Calculated properties

Compound & Symmetry & Case & Method & Remark & Result \\
\hline
CsCl-type IrY & - & - & DFT-r2SCAN & may be too low, without LO-TO splitting & maximum phonon frequency 236 cm⁻¹ \\
ordered MoSe0.5S1.5 & P3m1 & - & DFT-r2SCAN & signs depend on the cell's orientation & NLO coefficient d33 23.4 pm/V; NLO coefficient d22 -6.16 pm/V; NLO coefficient d31 3.16 pm/V \\
B2 GaRh & - & - & HSE06 + spin-orbit coupling & - & intrinsic thermopower at 300 K -3 μV K⁻¹; intrinsic thermopower at 600 K -6 μV K⁻¹; intrinsic thermopower at 900 K -9 μV K⁻¹ \\
ordered ZnSiSb0.5As1.5 & C2 & - & r²SCAN + spin-orbit coupling & The undoped crystal's own electrons and holes change the coefficient by 10 μV/K or more up to 10¹⁸ per cm³ at 900 K, and the second set's often at heavier doping and lower temperature too. Those values hang on the gap, and on giving electrons and holes the same relaxation time. r2SCAN usually makes a gap too narrow. HSE06 gives these bands a gap of 1.29 eV & intrinsic electrical conductivity in the most conductive direction divided by the relaxation time at 600 K 0.00028 ×10¹⁸ per Ω m s; intrinsic electrical conductivity in the most conductive direction divided by the relaxation time at 900 K 0.014 ×10¹⁸ per Ω m s; intrinsic conductivity per relaxation time σ/τ at 600 K along the second most conductive axis 0.00028 ×10¹⁸ per Ω m s; intrinsic conductivity per relaxation time σ/τ at 900 K along the second most conductive axis 0.014 ×10¹⁸ per Ω m s; relaxation-time-normalized conductivity at 600 K (undoped, third-highest principal value) 0.00025 ×10¹⁸ per Ω m s; relaxation-time-normalized conductivity at 900 K (undoped, third-highest principal value) 0.012 ×10¹⁸ per Ω m s \\
ordered BaHf0.75Ti0.25O3 & Amm2 & - & DFT-r2SCAN & - & average volume per atom 14.2 A^3/atom \\
Li2ZrTeO6 & R3 & - & DFT-r2SCAN & - & electronic dielectric constant 3.97; ionic permittivity 15.7; real part of the refractive index 1.99; birefringence Δn 0.041; normal-incidence reflectance below the band gap 0.110; αel 12.7 Å³ per formula unit \\
copper magnesium tin selenide & P-42m & conduction electrons & HSE06 + spin-orbit coupling & - & S (300 K, doping 1e+18 cm⁻³) -290 μV K⁻¹; S (300 K, doping 1e+19 cm⁻³) -120 μV K⁻¹; S (300 K, doping 1e+20 cm⁻³) -41 μV K⁻¹ \\
Bi3ScSe6 & P21/m & p-type transport & HSE06 + spin-orbit coupling & - & S (600 K, doping 1e+18 cm⁻³) 414 μV K⁻¹; S (600 K, doping 1e+19 cm⁻³) 368 μV K⁻¹; S (600 K, doping 1e+20 cm⁻³) 182 μV K⁻¹; S (600 K, doping 1e+21 cm⁻³) 71 μV K⁻¹ \\